Compound & Symmetry & Method & Result \\
\hline
TlSn₂(PO₄)₃ & R3̄c, No. 167 & r2SCAN & stiffness coefficient c11 180 GPa; stiffness coefficient c12 84.8 GPa; stiffness coefficient c13 111 GPa; stiffness coefficient c33 218 GPa; stiffness coefficient c44 71.1 GPa; stiffness coefficient c14 -12.7 GPa \\
Ba₉Sb₃N₂ & P3̄m1, No. 164 & r2SCAN+rVV10 & N atomic magnetic moment μ(N) 0.03 μ_B \\
Ag₃GaSe₃ & P2₁/c, No. 14 & r2SCAN & mean Bader effective charge Q_B of Ag 0.35 e; mean Bader effective charge Q_B of Ga 1.04 e; mean Bader effective charge Q_B of Se -0.69 e \\
La₃Pt₅Zn₆ & Pmmn, No. 59 & r2SCAN & Drude plasma frequency 3.40 eV; √⟨v_F²⟩ 4.01 ×10⁵ m/s; bulk resistivity × electron mean free path 18.7 ×10⁻¹⁶ Ω m²; smallest principal plasma frequency 2.08 eV; maximum Drude plasma frequency 4.56 eV; resistivity scaling figure of merit ρλ for the best axis 10.7 ×10⁻¹⁶ Ω m² \\
C₁₁H₁₄BrKN₄O₂Pt & C2/m, No. 12 & r2SCAN+rVV10 & effective mass of electrons at an angle of 3° to the crystallographic c axis 1.3 m_e; electron effective mass at 3° from the normal to the bc plane 20 m_e \\
YNiRh & Imma, No. 74 & r2SCAN & E_form -0.60 eV atom⁻¹ \\
BaLaAl4 & F-43m & r2SCAN & intensity reflection coefficient at 450 nm 58 %; intensity reflection coefficient at 550 nm 57 %; intensity reflection coefficient at 633 nm 59 %; intensity reflection coefficient at 650 nm 60 % \\
CaLa₂PdIn₃Ge₂ & Amm2, No. 38 & r2SCAN & Ca 3d PDOS at E_F (states/eV/Ca atom) 0.22; La 5d PDOS at E_F (states/eV/La atom) 0.61; La 4f PDOS at E_F (states/eV/La atom) 0.077; Pd 4d PDOS at E_F (states/eV/Pd atom) 0.25; In 5s PDOS at E_F (states/eV/In atom) 0.077; In 5p PDOS at E_F (states/eV/In atom) 0.25 \\